Computed values

According to rev-vdW-DF2, W4La2SiGe3C2 (I4mm) has a DOS within ~0.4 eV of EF of 0.452 states/eV per atom.
According to HSE06, the La-Nb-Ru compound LaNb2Ru3 (P4/mmm) has a DOS within ~0.4 eV of EF of 0.446 states/eV per atom and a highest zone-center phonon frequency of the computed cell of 291.5 cm-1.
At the r²SCAN+D3(BJ) level, NbTe2 (P63/mmc) shows a DOS within ~0.4 eV of EF of 0.632 states/eV per atom.
At the LDA (VWN) level, Ti2TaSi3C6 (P3m1) (remark: doubtful: the average over energy may be far from the value at the Fermi level itself, and can even change the other way) shows a DOS within ~0.4 eV of EF of 0.266 states/eV per atom.
According to SCAN+rVV10, WScMg2SO5 (P1) has a DOS within ~0.4 eV of EF of 0.358 states/eV per atom.
At the SCAN+rVV10 level, PtGe (platinum germanide) (Imm2) (with the lattice vectors of SnGe) shows a DOS within ~0.4 eV of EF of 0.518 states/eV per atom.
According to PBEsol, W2Mo2Si5Ge3 (I4mm) has a DOS within ~0.4 eV of EF of 0.170 states/eV per atom, a Voigt–Reuss–Hill shear modulus of 178.6 GPa, a Hill-averaged Young's modulus of 417.4 GPa, a highest zone-center phonon frequency of the computed cell of 408.3 cm-1, an energy of mixing ΔE_mix (reference states: WMoGe4 and WMoSi4, both in space group P4/mmm) of 20.27 meV/atom and a polycrystalline Poisson's ratio ν (Hill average) of 0.168.
At the PBEsol level, NaLi2Fe3O6 (sodium lithium iron oxide) (C2/m) shows a DOS within ~0.4 eV of EF of 0.550 states/eV per atom, a spin polarisation of the electronic states near the Fermi level of -64.52 % and a maximum spin magnetic moment on a single atom of 2.615 μB.
At the AM05 level, the Ta-Nb-Pd compound Ta3NbPd8 (C2/m) shows a DOS within ~0.4 eV of EF of 0.601 states/eV per atom.
At the PBEsol level, Zn4Au4CdMgBa2 (C2/m) (with the lattice vectors of Ba2MgInAu4Zn4) shows a DOS within ~0.4 eV of EF of 0.445 states/eV per atom.
At the PBEsol level, BaNi2Pb2O7 (barium nickel lead oxide) (I4/mmm) (remark: not the ground state) shows a DOS within ~0.4 eV of EF of 0.366 states/eV per atom, a spin polarisation of the electronic states near the Fermi level of 6.10 % and a maximum spin magnetic moment on a single atom of 1.351 μB.
According to WC, TaNbCo6Al4 (I4/mmm) (-0.75% biaxial strain in the (001) plane) has a DOS within ~0.4 eV of EF of 0.563 states/eV per atom.
According to MS-B86bl, W2Ni6Mg3Zn (I4mm) has a DOS within ~0.4 eV of EF of 0.531 states/eV per atom and an energy of mixing ΔE_mix (reference states: WNi3Zn2 and WNi3Mg2, both in space group P4/mmm) of -9.318 meV/atom.
At the PBEsol level, RuW3O8 (Immm) shows a DOS within ~0.4 eV of EF of 0.413 states/eV per atom, a Voigt–Reuss–Hill shear modulus of 122.2 GPa, a Hill-averaged Young's modulus of 320.6 GPa, a highest zone-center phonon frequency of the computed cell of 850.9 cm-1, a polycrystalline Poisson's ratio ν (Hill average) of 0.312 and a vL (polycrystal) of 6.714 km/s.
At the r2SCAN level, the La-In-Ag-Zn compound La6InAgZn4 (I4/mmm) (under uniaxial strain of -1.2% in the [001] direction) shows a DOS within ~0.4 eV of EF of 0.916 states/eV per atom, a ΔE vs. the undeformed cell of 0.337 meV/atom and an axial stress under uniaxial loading (tensile positive) of -0.388 GPa.
Measurements on unstrained MnO (Fm-3m) find an ordered moment of 4.79 μB (for Mn). At the PBEsol+SOC level, MnO (manganese oxide) (R3m) (with the lattice vectors of CoO) shows a DOS within ~0.4 eV of EF of 0.313 states/eV per atom, a maximum spin magnetic moment on a single atom of 3.728 μB and a highest atom-resolved orbital moment mL in absolute value of 0.002 μB.